DFT results

8H-SiC, Sn_Si center (site 4 of 4), 3.12% Sn substitution; HSE06; calculated widest band gap in the vicinity of the Fermi level: 2.510 eV; calculated E_gap (HOMO-LUMO): 2.510 eV [lab value: undoped SiC (8H, P63mc): band gap = 2.86 eV (indirect, exciton gap)]
Ti2MnFeRh2Al2 (P-4m2, no. 115), neutral V_Al center, 32-atom simulation cell; r2SCAN (remark: doubtful); near-Fermi-level density of states (DOS, window half-width ≈ 0.4 eV): 0.555 states/eV per atom; spin polarization near the Fermi level: 0.45 %; total magnetization of the cell: 5.932 Bohr magnetons; largest atomic spin magnetic moment: 3.581 Bohr magnetons
Mg12PdIn3 (P4/mmm, no. 123); LDA; near-Fermi-level density of states (DOS, window half-width ≈ 0.4 eV): 0.394 states/eV per atom
Zr2NbIn, (110) surface slab, thickness of about 12 Å, with substitution of the outermost In by Pb; PBEsol; near-Fermi-level density of states (DOS, window half-width ≈ 0.2 eV): 1.197 states/eV per atom
NaLiTiCrSe4 (P2/m, no. 10); r2SCAN; length of lattice vector a: 6.524 angstrom; cell parameter along the b axis: 3.744 angstrom; c: 6.892 angstrom; density ρ: 4.628 g/cm^3; mean nearest-neighbour distance: 2.641 angstrom; avg. distance from Na to its 6 NNs: 2.878 angstrom
Ca2NH (R-3m, no. 166); GW (G0W0@r²SCAN); calculated lowest direct bandgap: 2.999 eV
Ca2AgIn, (100) surface slab, t_film ≈ 10 Å, surface ∥ parent {110}_cubic, outermost Ca → Sr; PBEsol (remark: doubtful); near-Fermi-level density of states (DOS, window half-width ≈ 0.2 eV): 0.700 states/eV per atom
ordered Ta0.5Nb0.5Zn (P4mm, no. 99); optB88-vdW; near-Fermi-level density of states (DOS, window half-width ≈ 0.4 eV): 0.823 states/eV per atom; enthalpy of mixing ΔH_mix from the P4/nmm end members TaZn and NbZn: -0.468 meV atom⁻¹
ZrPo (10-10) surface (P63/mmc, no. 194), 16.3 Å slab; PBEsol; near-Fermi-level density of states (DOS, window half-width ≈ 0.2 eV): 0.730 states/eV per atom
CsAgO (I4/mmm, no. 139), Ni_Ag center, 1 out of 12; PBEsol; total magnetization of the cell: 1 Bohr magnetons; largest atomic spin magnetic moment: 0.759 Bohr magnetons
LaScRhSi2 (I-4m2); MACE-MPA-0 (machine-learned potential); stiffness matrix element C44: 57.41 GPa; Poisson's ratio (Hill): 0.301
PdTeSe (010) surface (P21/m, no. 11), 9.8 Å slab; HSE12s; near-Fermi-level density of states (DOS, window half-width ≈ 0.2 eV): 0.222 states/eV per atom
Ti4WIn3 (P4/mmm, no. 123); r2SCAN; length of lattice vector a: 3.215 angstrom; c: 14.18 angstrom
MgZn7S4Se4 (Cm, no. 8), I_S center (site 2 of 4), 1 out of 8; r²SCAN+D3(BJ)-ATM (remark: doubtful: this method may have relaxed the cell to another structure than the given one); calculated widest band gap in the vicinity of the Fermi level: 1.923 eV
Ba4PBiO (100) surface (I4mm, no. 107), 7.7 Å slab; HSE06 (remark: doubtful: it includes the strain energy of another functional's geometry); γ_surf: 0.57 J/m2
Ga8P7As (Fmm2), Sb substituting for P (site 3 of 3), 1 in 14; r2SCAN; substitution energy E_sub: 1.09 eV